[r2SCAN+SOC] cubic GeNSc3 (#221), at 12 GPa: density of states within about 0.2 eV of the Fermi level = 0.503 states/eV per atom
[PET-OMat-S+D3(BJ) (machine-learned potential)] Te2I (C2/m) (remark: without LO-TO splitting): highest zone-center phonon frequency = 172 cm⁻¹